First-principles data

Within PBEsol, N diffusion along the (11-21)[1-100] symmetric tilt grain boundary in hcp Ti (remark: the same calculation in r2SCAN missed its lab check) is found to have an energy of the interstitial N above the most stable state of N there of 0.00 eV.